Calculated properties

| crystal | space group | case | method | result |
|---|---|---|---|---|
| In3Ga2PAs4 | R3m | - | PBE+D3(BJ) | average volume per atom 26 Å³/atom |
| BaPbTi₂O₆ | Amm2, orthorhombic | lattice parameters set to BaPbSn₂O₆ values | MACE-MPA-0+D3(BJ) (machine-learned potential) | lowest optical phonon frequency at Γ (imaginary shown as negative) -186.3 cm⁻¹ |
| PbFe₂HfO₆ | R3, rhombohedral | - | SevenNet-l3i5 (machine-learned potential) | average volume per atom 13 Å³/atom |
| In5As2Sb3 | R3m | at 1 GPa | GGA-PBE | unit cell dimension a 4.538 Å; cell length c 55.43 Å; density 5.489 g/cm³; mean nearest-neighbour distance 2.745 Å; shortest center-to-vertex distance in the Sb coordination polyhedron 2.810 Å; largest Sb–ligand distance in the first coordination shell 2.861 Å |